Task: estimate the DFT (r2SCAN) result for TlAs in F-43m.
Answer: ρ 7.54 g/cm^3, cohesion energy 2.42 eV per atom and Fermi-level density of states 0.017 per eV per atom

Q: What does r2SCAN+rVV10 give for YAu2ScO4 in P2/m?
A: The ρ is 8.22 g/cm^3, the formation energy with respect to competing phases is 86 meV atom⁻¹ and the cohesion energy is 5.89 eV per atom.

Task: estimate the DFT (r2SCAN) result for HfSiO4 (hafnium(IV) silicate) in I4_1/amd.
Answer: ρ 6.95 g/cm^3, formation energy with respect to competing phases -40 meV atom⁻¹ and cohesion energy 7.18 eV per atom
Measurements on it find a density of 7 g/cm³ (hafnon, zircon type).

Q: What does DFT (r2SCAN) give for hexagonal zirconium(II) oxide?
A: The ρ is 6.92 g/cm^3, the formation energy with respect to competing phases is -42 meV atom⁻¹, the cohesion energy is 7.17 eV per atom and the Fermi-level density of states is 0.02 per eV per atom.

Task: estimate the r2SCAN+rVV10 result for Fe3GeTe2 (iron germanium telluride) in P6_3/mmc.
Answer: ρ 7.05 g/cm^3, formation energy with respect to competing phases 18 meV atom⁻¹, cohesion energy 4.05 eV per atom and Fermi-level density of states 0.38 per eV per atom
Experiment gives it a density of 7.3 g/cm³ (hexagonal, calculated from X-ray cell).

Q: What does DFT (r2SCAN) give for Cs3TlAs4F16 in P1?
A: The ρ is 4.14 g/cm^3, the formation energy with respect to competing phases is 11 meV atom⁻¹ and the cohesion energy is 3.70 eV per atom.

Q: What does DFT (r2SCAN) give for Lu2Zr3O9 in P1?
A: The ρ is 7.41 g/cm^3, the formation energy with respect to competing phases is 26 meV atom⁻¹ and the cohesion energy is 7.44 eV per atom.

Q: What does DFT (r2SCAN) give for CuInGeO4 in R3m?
A: The ρ is 5.83 g/cm^3, the formation energy with respect to competing phases is 286 meV atom⁻¹, the cohesion energy is 4.35 eV per atom and the Fermi-level density of states is 0.15 per eV per atom.

Q: What does r2SCAN+rVV10 give for RbZrS2F in P2_1/m?
A: The ρ is 3.54 g/cm^3, the formation energy with respect to competing phases is -39 meV atom⁻¹ and the cohesion energy is 5.16 eV per atom.

Q: What does DFT (r2SCAN) give for Bi2Se3 in C2/m?
A: The ρ is 6.79 g/cm^3, the formation energy with respect to competing phases is -72 meV atom⁻¹ and the cohesion energy is 2.86 eV per atom.
As measured, Bi2Se3 (R-3m) has a cohesive energy of 2.62 eV per atom (heats of formation). As measured, Bi2Se3 (hexagonal, R-3m) has a density of 7.5 g/cm³ (298 K).

Q: What does r2SCAN+rVV10 give for Tl2MoO4 in P-1?
A: The ρ is 7.40 g/cm^3, the formation energy with respect to competing phases is 10 meV atom⁻¹ and the cohesion energy is 4.83 eV per atom.

Task: estimate the DFT (r2SCAN) result for cubic sodium tungsten bronze Na3W4O12 in Im-3.
Answer: ρ 7.33 g/cm^3, formation energy with respect to competing phases -2 meV atom⁻¹, cohesion energy 5.97 eV per atom and Fermi-level density of states 0.17 per eV per atom

Task: estimate the DFT (r2SCAN) result for Pt2Au in P63mc.
Answer: ρ 20.33 g/cm^3, formation energy with respect to competing phases 51 meV atom⁻¹, cohesion energy 4.85 eV per atom and Fermi-level density of states 1.13 per eV per atom

Q: What does DFT (r2SCAN) give for ScZrTcPt in F-43m?
A: The ρ is 10.19 g/cm^3, the formation energy with respect to competing phases is 41 meV atom⁻¹, the cohesion energy is 6.25 eV per atom and the Fermi-level density of states is 0.31 per eV per atom.

Q: What does DFT (r2SCAN) give for HoPd2Pb in P6_3/mmc?
A: The ρ is 11.75 g/cm^3, the formation energy with respect to competing phases is 25 meV atom⁻¹ and the Fermi-level density of states is 0.48 per eV per atom.

Task: estimate the r2SCAN+rVV10 result for Hg2SnCl6 in C2/m.
Answer: ρ 5.08 g/cm^3, formation energy with respect to competing phases 35 meV atom⁻¹ and cohesion energy 2.38 eV per atom

Task: estimate the DFT (r2SCAN) result for Hf2CBi in P6_3/mmc.
Answer: ρ 13.23 g/cm^3, cohesion energy 6.32 eV per atom and Fermi-level density of states 0.407 per eV per atom

Q: What does DFT (r2SCAN) give for BaLu2S4 in P2/m?
A: The ρ is 5.27 g/cm^3, the formation energy with respect to competing phases is 62 meV atom⁻¹ and the cohesion energy is 5.59 eV per atom.
When BaLu2S4 (CaFe2O4 type, Pnma) is measured, the density is 5.99 g/cm³ (X-ray density).

Task: estimate the DFT (r2SCAN) result for Li5Si in P6/mmm.
Answer: ρ 1.11 g/cm^3, formation energy with respect to competing phases 23 meV atom⁻¹, cohesion energy 2.27 eV per atom and Fermi-level density of states 0.41 per eV per atom

Q: What does DFT (r2SCAN) give for Ba3Ti3O6(BO3)2 in P31m (no spin)?
A: The ρ is 4.95 g/cm^3 and the cohesion energy is 6.55 eV per atom.

Q: What does DFT (PBE) give for SrIr2Si2 in I4/mmm?
A: The ρ is 9.73 g/cm^3, the formation energy with respect to competing phases is -112 meV atom⁻¹, the cohesion energy is 5.94 eV per atom and the Fermi-level density of states is 0.27 per eV per atom.

Q: What does vdW-DF3-opt2 give for ordered CuSe0.5S0.5 in P-6m2?
A: The ρ is 5.33 g/cm^3, the formation energy with respect to competing phases is 43 meV atom⁻¹ and the Fermi-level density of states is 0.30 per eV per atom.

Task: estimate the r2SCAN+rVV10 result for Ac2MgTe7 in Cmmm.
Answer: ρ 6.90 g/cm^3, formation energy with respect to competing phases 49 meV atom⁻¹, cohesion energy 3.88 eV per atom and Fermi-level density of states 0.17 per eV per atom

Task: estimate the DFT (r2SCAN) result for ScZrTc4 in F-43m.
Answer: ρ 8.65 g/cm^3, formation energy with respect to competing phases 32 meV atom⁻¹, cohesion energy 6.11 eV per atom and Fermi-level density of states 1.10 per eV per atom